Simulation summary

N at the Σ3 (111)[1-10] symmetric tilt grain boundary in fcc Cu, one solute atom per 0.66 nm² by DFT (r2SCAN) (remark: only its sign was checked against measurements) -> Rice-Wang change in work of separation per solute atom, solute at its most stable site on either fracture surface (negative if embrittling) -0.59 eV, change in work of separation per unit area (solute at its most stable site on either fracture surface) -0.14 J/m^2
amorphous Si₂N₂O surface model with NH₂, OH and NH groups at respective areal densities of 1.7, 3.4 and 3.4 nm⁻², reaction O-H* + GeH4 → O-GeH3* + H2, 1.18 nm² surface unit cell, gas-phase pressure of 10 Pa by transition-state theory on rev-vdW-DF2//r²SCAN+rVV10 (remark: not checked against measurements; its edge-sharing tetrahedra may be unusually reactive; one patch of a glass that a learned potential made; the slab has a lower form) -> log10 of the first-order rate constant for desorption of the gaseous product in s⁻¹ at 250 °C 12.2
SiMe3(OH) adsorbed on bare Si(100), with buckled dimers (p(2×2)), coverage 0.85 per nm², reacted: split into SiC3H9 (on Si) and OH (on Si), 1 Si-O bond opened by HSE06-D3//r²SCAN+rVV10 (remark: the same calculation in r2SCAN+rVV10 missed its lab check; other products may be lower) -> ΔE_ads, reactive, from the gas phase (exothermic < 0) -2.40 eV
the gas-phase dissociative electron attachment e⁻ + BF3(OH2) → BF2(OH2)⁻ (as loosely held pieces) + F by ωB97M-V//ωB97X-D3(BJ) (remark: not checked against measurements) -> 0 K thermochemical limit for the reaction 5.80 eV
a Si vacancy near the interface of SiO2 on Si(001) under 1.5% biaxial tension, 2.1 Å into the Si from interface 1, at a site bonded to 4 Si, Fermi level at the VBM of Si, against Si by hybrid DFT (HSE06) (remark: one site in one model; the defect moves or rebonds away from this site; includes a wider rearrangement of the stack; not checked against measurements) -> defect formation energy in charge state +2 1.85 eV, defect formation energy in charge state +1 2.05 eV, defect formation energy in charge state 0 2.12 eV
HfNi₂Si₂ (I4/mmm) by r²SCAN+SOC + Boltzmann transport (remark: the same calculation in r2SCAN missed its lab check) -> phonon-limited electrical resistivity along a at 295 K 15.5 micro-ohm cm, electron-phonon resistivity at 295 K along [001] 8.44 micro-ohm cm, ρ_ph,avg at 295 K (average over directions) 12.1 micro-ohm cm
amorphous Si₃₀B₈O₇₂ (borosilicate glass, 4 B : 15 Si), reaction B-O + NH3 → B-NH2 + H-O of one molecule with one B-O bond, at a representative 1.36 Å B–O bond, attacked B coordinated by 3 O, leaving O by 1 B and 1 Si, B–O–Si angle 143° by rev-vdW-DF2 on r²SCAN+rVV10 geometries (remark: barely checked against measurements; the glass is a bond-switching model; probably about 0.2 eV too low, to judge by coupled cluster on molecules) -> E_TS (vs. free gas + empty glass) 0.69 eV, E_TS − E(lowest state of the molecule beside the bond) 1.55 eV
F/α-cristobalite SiO₂(101) at a coverage of 4.9 nm⁻², etch step (*O)3SiF + HF(g) + H2O(g) → (*O)2SiF2 + *OH + H2O(g) (HF breaking the Si-O back bond, with H2O as the proton's relay), 1.63 nm² surface cell by HSE06-D3(BJ)//r²SCAN+rVV10 with a ωB97M-V cluster correction (remark: r2SCAN+rVV10 missed its lab check on barriers; a lower path may exist) -> reaction barrier measured from the adsorbed initial state 0.99 eV, transition-state energy relative to the separated reactants 0.21 eV, reverse barrier height measured from the adsorbed product state 0.63 eV